## RuSeTe (space group P213), neutral Ru-on-Te antisite, 24-atom cell, from the pure elements
r2SCAN meta-GGA results
defect formation energy: 3.2 eV

## Sr2ZnO3 (space group C2/c), Ga substituting for Zn, 1 in 4
BEEF-vdW results
remark: doubtful: it includes the strain energy of another functional's geometry
energy of substitution: 0.7 eV

## V2WCr3 (space group Cmmm)
DFT (PBEsol) results
lowest zone-center optical phonon frequency (negative if imaginary): 150.5 cm-1

## Ga3Y5 (space group C2/m, #12)
r2SCAN meta-GGA results
lattice parameter a: 8.614 Å
lattice constant b: 14.76 Å
c-axis length: 6.599 Å

## FePtSc2 (space group Fm-3m, #225), neutral O_i, 32-atom host supercell, chemical potentials taken from the elemental phases
r2SCAN meta-GGA results
remark: doubtful: the cells may be in different spin or electronic states, so their differences needn't come from the stated change
defect formation energy: -4.9 eV

## LiRbSe2Zn (space group I-4m2, #119), neutral Zn_Li, 25-atom host supercell, chemical potentials taken from the elemental phases
HSE06 hybrid DFT results
remark: doubtful: it includes the strain energy of another functional's geometry
defect formation energy: 3.1 eV

## MnNi2Ga3 (space group P4/mmm), (110) surface, 5.8 Å film
r2SCAN meta-GGA results
net magnetization: 0.6 μ_B/atom

## O4TiW (space group I41md, #109), (110) facet, thickness t = 9.5 Å
HSE12 results
calculated E_g: 0.0 eV

## Sc2SbSe (space group Pnma), (100) surface, 6.8 Å film
r2SCAN meta-GGA results
surface energy: 1.2 J m-2

## CaCo2GeSi (space group I4mm, #107)
DFT (PBEsol) results
heat of formation: -0.6 eV atom⁻¹

## TiRh8, (110) film, about 11 Å thick ({100} on the underlying cubic axes), with Ru for the outermost Rh
r2SCAN meta-GGA results
E_vac − E_F: 4.8 eV

## Br6Rb2Zr (space group Fm-3m, #225), (111) facet, thickness t = 18.4 Å
r2SCAN meta-GGA results
electron affinity: 3.5 eV